DFT-PBE run on AuAg2Cu3 [Fmm2] finished: volume = 16 Å³ per atom
GFN1-xTB (tight binding) run on AlInPAs [R3m, rhombohedral], (10-10) in-plane biaxial strain of -1% finished: energy relative to the unstrained cell = 0.645 meV/atom, mean in-plane stress, positive in tension = -0.569 GPa
DFT-PBEsol run on Zn5NiO6 [P3m1, trigonal], (0001) in-plane biaxial strain of -2% finished: density of states within about 0.4 eV of the Fermi level = 0.177 states/eV per atom, spin polarisation near the Fermi level = -77.44 %, largest spin moment on one atom = 1.526 μB, energy relative to the unstrained cell = 5.276 meV/atom, mean in-plane stress, positive in tension = -3.556 GPa
RPBE run on Bi2Sb4Te9, sheet finished: electron affinity = 4.0 eV
DFT (LDA) run on CsCdI2Br [Pmmm], +2.4% uniaxial strain along [010] finished: energy relative to the unstrained cell = 3.097 meV/atom, uniaxial stress, positive in tension = 1.104 GPa
MACE-MPA-0 (machine-learned potential) run on Co2NiPt2CuAl6 [Pmm2], +0.8% uniaxial strain along [001] finished: volume = 13 Å³ per atom
DFT-PBEsol run on CdSbAlS4 [I-4, tetragonal], at 6 gigapascals finished: change in volume = -14.43 %
WC run on Hf4C3N [R-3m, rhombohedral] (remark: doubtful: it includes the strain energy of another functional's geometry) finished: formation energy = -1.4 eV per atom
DFT-PBE run on Co2LaGeSi [I4mm, tetragonal], (110) in-plane biaxial strain of -0.75% finished: calculated band gap = 0.0 eV
DFT (LDA) run on In3PAs2 [P3m1, trigonal], [0001] axis strained uniaxially by +2% finished: energy relative to the unstrained cell = 3.291 meV/atom, uniaxial stress, positive in tension = 1.985 GPa
HSE06@PBE run on MoW2S5Se, 2D form (remark: doubtful) finished: electron affinity = 3.7 eV
HSE06@PBE run on AgRbO [I4/mmm, tetragonal], -1.5% (001) biaxial strain, out-of-plane dimension fixed finished: calculated smallest direct gap = 3.040 eV
PET-MAD-S 1.6 (machine-learned potential) run on Li2MgSb [P63/mmc] finished: lowest optical phonon at the zone centre (negative if imaginary) = -155.5 cm⁻¹
hybrid DFT (HSE06) run on TiSi2O6 [C2/c, monoclinic] finished: calculated smallest direct gap = 5.131 eV
PET-MAD-S 1.6 (machine-learned potential) run on Pb2SSe [R-3m], +1.5% biaxial strain in the (0001) plane, other dimensions held finished: lowest optical phonon at the zone centre (negative if imaginary) = 31.03 cm⁻¹
DFT (LDA) run on Pb2Cs2Cl3Br3 [Cm, monoclinic] finished: hole mass (harmonic mean over directions) = 0.190 m_e